| compound | symmetry | system | theory | remark | result | experiment |
|---|---|---|---|---|---|---|
| RuFe2AlC | P4/mmm | ferromagnetic alignment | N12 | - | net magnetization 0.23 μB/atom | - |
| Sn4SiCGe4 | P1 | biaxial ε_∥ = -0.5%, (001) plane | GFN1-xTB (tight binding) | - | energy difference ΔE with respect to the unstrained lattice 0.427 meV/atom; mean in-plane stress (negative in compression) -0.581 GPa | - |
| TiMnCo2 | P4/mmm | - | LDA | - | net magnetization 1.05 μB/atom | - |
| ullmannite-type IrBiS | - | under uniaxial strain of -2.4% in the [001] direction | r2SCAN | doubtful | orientationally averaged effective hole mass (harmonic average) 0.415 m₀ | - |
| Fe6InGe | P4/mmm | - | MACE-MPA-0 (machine-learned potential) | - | lowest q = 0 optical phonon frequency ν_opt (minus sign if imaginary) 110.8 1/cm | - |
| V6Ni3Pt | Amm2 | - | r2SCAN | - | cell length a 3.608 angstrom; unit-cell edge length b 3.582 angstrom; lattice parameter c 19.34 angstrom; crystal density 8.994 g/cm^3; mean distance to the closest neighbouring atom 2.542 angstrom; minimum first-shell coordination distance d_min of Pt 2.542 angstrom | - |
| MnNi2Bi3S6 | C2/m | - | HSE06 | - | net magnetization 0.54 μB/atom | - |
| LaScCu2Ni2 | P-3m1 | - | OFR2 | doubtful: it includes the strain energy of another functional's geometry | ΔH_f -0.27 eV/atom | - |
| Ag8Al | I4/mmm | - | PBEsol | - | K_0 120 GPa | - |
| Ca6AlFeO2 | Fm-3m | - | LDA | - | calculated energy band gap 0.00 eV | - |
| Sr4Bi3SbO14 | C2/m | - | HSE06 | - | calculated energy band gap 1.62 eV | - |
| KFeO6I | P312 | under 5 GPa pressure | LDA | - | highest spin moment of any atom 1.638 μ_B | - |
| WSe2 | P-6m2 | under 2 GPa pressure | rev-vdW-DF2 | - | m_e* 0.52 m₀ | - |
| C6H8B2O4 | P-1 | biaxial ε_∥ = -1.2%, (010) plane | HSE06+D3 | - | calculated energy band gap 4.34 eV | - |
| Ca2Au3Ga | R-3m | - | HSE06 | - | cell volume per atom 21.0 A^3/atom | - |
| RuCoNi2Si8 | R-3m | under uniaxial strain of -3% in the [1-100] direction | BEEF-vdW | - | calculated energy band gap 0.00 eV | - |
| Hf2CoCu3Al2 | P3m1 | under uniaxial strain of -0.8% in the [11-20] direction | PBEsol | - | calculated energy band gap 0.00 eV | - |
| Hf2N2Se | P-3m1 | - | SevenNet-0+D3(BJ) (machine-learned potential) | - | cell volume per atom 14.7 A^3/atom | - |
| SrCd4Ge3 | P4/mmm | - | r2SCAN | - | electronic density of states near the Fermi level (within about 0.2 eV) 0.200 states/eV per atom; shear modulus (VRH average) 20.27 GPa; aggregate Young's modulus Y (VRH) 54.11 GPa; C11 75.92 GPa; C12 42.89 GPa; C13 44.18 GPa | - |
| FeAu | R-3m | magnetic ordering: ferromagnetic | WC | - | cell volume per atom 14.9 A^3/atom | - |
| ScPd5As | P4/mmm | - | LDA | - | electronic density of states near the Fermi level (within about 0.2 eV) 0.217 states/eV per atom | - |
| B4PBiSb2 | Pmm2 | - | AM05 | - | electronic density of states near the Fermi level (within about 0.2 eV) 0.018 states/eV per atom | - |
| Ga7AlTeSe7 | P3m1 | - | rev-vdW-DF2 | - | ΔH_f -0.54 eV/atom | - |
| C10H14O4Pd | P-1 | - | r2SCAN+rVV10 | doubtful | m_e* 5.97 m₀ | - |
| BaAg2GeS3Se | P21 | biaxial ε_∥ = -1%, (100) plane | r2SCAN | - | cell volume per atom 24.6 A^3/atom | - |
| Ge2TeSe6 | C2/m | +0.8% biaxial strain in the (010) plane | r2SCAN+rVV10 | - | electronic density of states near the Fermi level (within about 0.2 eV) 0.143 states/eV per atom; energy difference ΔE with respect to the unstrained lattice 0.526 meV/atom; mean in-plane stress (negative in compression) 0.530 GPa | - |
| CoNiFeCu | Pmm2 | +1.5% biaxial strain in the (001) plane | EAM (force field) | - | energy difference ΔE with respect to the unstrained lattice 3.536 meV/atom; mean in-plane stress (negative in compression) 3.247 GPa | - |
| fluorite-type SiO2 | - | - | PBEsol | - | ε_s 35.1 | SiO2 (phase not stated): static permittivity 4 (298 K) |
| La6Co2Pd | P-31m | - | SevenNet-0 (machine-learned potential) | doubtful: it relaxed to a cell whose proportions differ from the given one's by over 8% | cell volume per atom 31.7 A^3/atom | - |
| Li2BeSnSe4 | I-4 | at 1.5 GPa | GLLB-SC | - | orientationally averaged effective hole mass (harmonic average) 0.644 m₀ | - |
| CdZn6Se7 | R3m | - | HSE06 | - | m_e* 0.13 m₀ | - |
| C2F6Zn | P21/c | under 2 GPa pressure | HSE06+D3 | - | calculated energy band gap 6.45 eV | - |